Simulation summary

compound & symmetry & system & functional & remark & result \\
\hline
SrRh2Ga2 & P4/nmm & - & r²SCAN & - & formation energy -0.73 eV/atom \\
GaAlNAs(110) surface & P222_1 & 3.6 Å thick & GGA-PBEsol & - & IP 5.57 eV \\
ScNb2Si2 & P4/mbm & (100) surface, 10.3 Å film & BEEF-vdW & - & E_vac − EF 4.09 eV \\
GaAl6BN8 & F-43m & neutral Ga self-interstitial, 32 atoms per supercell, pure elements as reference & HSE & doubtful: it includes the strain energy of another functional's geometry & energy of formation 5.39 eV \\
CeZn2Al2 & I4/mmm & Ag substituting for Zn, 1 in 10 & r²SCAN & - & highest spin magnetic moment among all atomic sites 0.624 μB \\
La3RhPt2Sn3 & P31m & neutral vacancy on the Sn sublattice, 27 atoms per supercell, pure elements as reference & GGA-PBEsol & - & energy of formation 2.63 eV \\
LaCo2Ga5 & Immm & - & r²SCAN & - & K0 97 GPa \\
ScCu2Si(001) surface & Cmcm & 9.5 Å thick & r²SCAN+D3(BJ)-ATM & doubtful: it includes the strain energy of another functional's geometry & surface energy per unit area 2.04 J/m² \\
Zn2SnGeAs4(100) surface & I-4 & 8.6 Å thick & r²SCAN & - & electron affinity χ 4.79 eV \\
Pd3PtSn8 & Pm-3m & - & r²SCAN-L & - & theoretical E_gap 0.00 eV \\
CaNiSiGe2 & I4mm & - & GGA-PBEsol & - & formation energy -0.51 eV/atom \\
Ni2Ga2Al & - & (11-20) film, about 8 Å thick (on the ordered crystal's own axes) & HISS & - & DOS within ~0.2 eV of EF 0.311 states/eV per atom \\
La3GeN & C2/m & neutral vacancy on the La sublattice (14-fold site), supercell size: 30 atoms & r²SCAN & - & average outward relaxation of the first-neighbor shell around the defect 0.098 Å; max. displacement of host atoms 0.549 Å \\
Ba2PdCuAl6 & R-3m & Ca incorporated on the Ba sublattice, 1/8 substitution & r²SCAN & - & a 6.619 Å; unit-cell edge length c 17.79 Å; average nearest-neighbor distance at the 22-coordinate dopant site 3.782 Å; relative variation of the volume per atom -1.194 % \\
InGa3V4O16 & C2 & - & PET-MAD-S 1.6+D3(BJ) (machine-learned potential) & - & V/N 9.9 Å3/atom \\
FePt3Ga(100) surface & C2/c & 4.4 Å thick & HSE & - & E_vac − EF 4.95 eV \\
BaNb4O6 & P4/mmm & B incorporated on the O sublattice (6-fold site), 1/24 substitution & BEEF-vdW & - & DOS within ~0.4 eV of EF 0.270 states/eV per atom \\
SnSeTe(110) surface & C2/m & 15.1 Å thick & TM & doubtful: it includes the strain energy of another functional's geometry & surface energy per unit area 0.37 J/m² \\
BaHf3N4 & P6_3/mmc & - & mBEEF & - & DOS within ~0.4 eV of EF 0.263 states/eV per atom \\
LaPdZn & Pnma & - & rev-vdW-DF2 & doubtful: it includes the strain energy of another functional's geometry & formation energy -0.70 eV/atom \\
La8Sb5Te & I-4 & neutral Sb vacancy (site 1 of 2), 28-atom cell, from the pure elements & HSE & doubtful: it includes the strain energy of another functional's geometry & energy of formation 4.05 eV \\
YAuSi & - & (001)-oriented slab, film thickness ~12 Å, plane indexed on the ordered lattice, Nd replacing the outermost Y atoms & GGA-PBEsol & - & E_vac − EF 2.71 eV \\
Ta2MoSi2C5 & P3m1 & Nb substituting for Ta (site 1 of 2), 25% Nb & GGA-PBEsol & - & DOS within ~0.4 eV of EF 0.444 states/eV per atom \\
Zr6In2N & Fm-3m & (111) surface, 10.3 Å film & r²SCAN & - & DOS within ~0.2 eV of EF 1.333 states/eV per atom \\
BiSbSTe2 & - & free-standing 2D crystal & DFT-LDA & - & electron affinity χ 4.76 eV \\
HfTi4C5 & I4/mmm & - & r²SCAN+rVV10 & - & V/N 10.6 Å3/atom \\
In2Ga6AsPSb6 & Imm2 & - & r²SCAN & doubtful: the gap is so narrow that the bands may be inverted & hole effective mass mh* harmonically averaged over directions 0.056 m0 \\
Mg2Cd5Te7 & R3m & Sb substituting for Te (site 6 of 7), 1 in 21 & r²SCAN & doubtful: the moment doesn't fit the electron count, so bands are partly filled on this k-mesh & net magnetic moment of the simulation cell (spin only) 0.556 μB; highest spin magnetic moment among all atomic sites 0.123 μB \\
Cs2Fe4Sb3P & Amm2 & - & GGA-PBEsol & - & average distance between Sb and its 4 nearest neighbours 2.502 Å \\
Ti6NO2 & P-31m & neutral B interstitial, 27-atom cell, from the pure elements & HSE & doubtful: it includes the strain energy of another functional's geometry & energy of formation -0.67 eV \\
NaLi3NpO5 & Cm & - & GGA-PBEsol & - & average distance between Na and its 6 nearest neighbours 2.297 Å; average distance between Li and its 6 nearest neighbours 2.222 Å \\
Pt5Se6Te4 & P-1 & P incorporated on the Se sublattice (site 2 of 3), 1/12 substitution & HSE & - & DOS within ~0.4 eV of EF 0.184 states/eV per atom \\